At the B3LYP-D4/C-PCM with no outer waters level, aqueous-phase [Ir(C5H7O2)(H2O)4]2+ (octahedral, singlet, ligand bound by 2 carbonyl O; ligand, in any protonation state: acetylacetonate) shows an Ir–ligand carbonyl O bond length of 1.992 Å, a d_min(Ir–OH2) of 2.064 Å and a longest Ir–O(H2O) bond of 2.103 Å.